Calculated properties

r²SCAN+rVV10 gives Al₅GaSb₂As₄ (No. 115) a volume of 24.6 Å³/atom.
r²SCAN+rVV10 gives Hg₂Pd₆Ta₃ (No. 71) a volume of 16.8 Å³/atom.
DFT-r2SCAN gives Bi2Sb3As3O12 (P-1) a volume of 17.1 Å³/atom.
DFT-r2SCAN predicts that Th₂GeAs (No. 166) has a volume of 27.8 Å³/atom.